Computed values

crystal  symmetry  case  theory  remark  result  experiment
Ag2ZnIn2S5  Cm  -  r2SCAN  -  lattice contribution to the thermal conductivity at 300 K, maximized over direction (Boltzmann equation, r2SCAN functional) 1.85 W/m-K  -
copper ruthenium oxide CuRuO₄  #65  double counting: following, bands: r2scan, kelvin: 600  r2SCAN+DMFT at 600 K  -  resistivity change with the assumed scattering rate scaled by 0.1 82 %  -
Y₃Si₆N₁₁  #100  -  r2SCAN  -  crystallographic density D_x 4.12 g/cm3; energy relative to competing phases -44 meV per atom; cohesive energy 6.19 eV atom⁻¹  -
gadolinium molybdenum oxide Gd₄Mo₄O₁₁  #55  -  r2SCAN+U  -  computed minimum vertical gap between the valence and conduction bands 1.78 eV  -
Cu2MgSiTeS3  Cm  (021) surface  r2SCAN  -  surface energy γ 0.46 J/m^2  -
Fe₂P₃O₁₀  #11  -  r2SCAN+U  -  formation energy from the elements -2.25 eV atom⁻¹  -
barium platinum zinc arsenide Ba₃Pt₂Zn₂As₄  #12  -  r2SCAN  -  total magnetic moment per atom 0.00 μB/atom  -
praseodymium gallium carbide PrGaC  #12  -  r2SCAN  -  crystallographic density D_x 6.27 g/cm3; energy relative to competing phases -5 meV per atom; density of states at the Fermi energy 0.16 per eV per atom  -
SnGa₄Sb₂S  #121  -  r2SCAN+rVV10  -  cell volume per atom 26.5 Å^3/atom  -
strontium copper oxide SrCu₂O₂  #141  -  r2SCAN  -  crystallographic density D_x 5.61 g/cm3; energy relative to competing phases 29 meV per atom; cohesive energy 4.58 eV atom⁻¹  density = 5.54 g/cm³ (single crystal, X-ray density, X-ray diffraction)
Pd6Ag3Ge  P21/m  -  r2SCAN  -  cell volume per atom 15.7 Å^3/atom  -
terbium tin selenide Tb₂SnSe₄  #10  -  HSE06  4f moments left out  total magnetic moment per atom 0.00 μB/atom  -
Fe₄MnSiB₂  #140  -  r2SCAN  -  bulk modulus K 205 GPa  -
V-Rh compound VRh  #65  (110) surface  r2SCAN  -  workfunction 4.71 eV  -
rubidium gold phosphide Rb₃Au₃P₂  #166  -  full matrix elements in PBEsol, on HSE06's bands  -  mobility of holes computed using the full matrix elements 10 cm2/V·s  -
KCuHfS3  Cmcm  -  r2SCAN  -  total magnetic moment per atom 0.00 μB/atom  -
NiTe2O5  Pnma  -  r2SCAN+U  -  crystallographic density D_x 5.68 g/cm3; energy relative to competing phases 8 meV per atom  density = 5.71 g/cm³ (single crystal)
lutetium manganese silicide LuMnSi  #62  -  r2SCAN  -  formation energy from the elements -0.66 eV atom⁻¹  -
CoSnP₂O₈  #11  -  r2SCAN+U  -  bulk modulus K 51 GPa  -
ZnSiAsP  #24  (101) surface  r2SCAN+rVV10  -  surface energy γ 1.10 J/m^2  -
niobium telluride NbTe₅  #63  -  r2SCAN+D4  -  cell volume per atom 32.7 Å^3/atom  -
calcium copper silicide CaCu₂Si  #14  -  r2SCAN  -  cell volume per atom 16.6 Å^3/atom  -
scandium titanium nitride Sc₃TiN₄  #166  -  r2SCAN  -  cell volume per atom 10.8 Å^3/atom  -
SnGa₄Sb₂Se  #121  -  Boltzmann equation in r2SCAN  -  relative coherence contribution to the lattice thermal conductivity at 300 K (BTE, r2SCAN) 0.92 %; max/min LTC anisotropy at 300 K (DFT-r2SCAN + BTE) 1.19; lattice thermal conductivity along the least conductive direction at 300 K (BTE, r2SCAN) 8.71 W/m-K; average phonon broadening relative to mode frequency at 300 K from the BTE with the r2SCAN functional 0.78 %; average κ_L (r2SCAN, 300 K) 9.8 W/m-K  -